Simulation summary

At the r2SCAN meta-GGA level, interstitial H in Gd5Te7 in C2/m shows a binding energy E<sub>b</sub> of one inserted H atom of -0.10 eV, a volume occupied by a single inserted H atom of 6.7 Å3 and a net cell magnetic moment change ΔM for one added H atom of 0.03 μB.
According to r²SCAN+U, Fe<sub>7</sub>Re(PO<sub>4</sub>)<sub>8</sub> in Pm, #6 (remark: the magnetic order is undecided) has a maximum local magnetic moment of 3.99 μB, a μ_0M_s of 0.02 T, an absolute value of the spin polarization at E<sub>F</sub> of 100 % and an energy gain of the FM state over the most stable alternative spin configuration of -51 meV per magnetic atom.
According to r2SCAN meta-GGA, SrAs2S4 in P1 has a formation energy from the elements of -0.8 eV per atom.
According to r2SCAN meta-GGA, MnGaAl in P4/nmm has an average volume per atom of 15 Å^3/atom.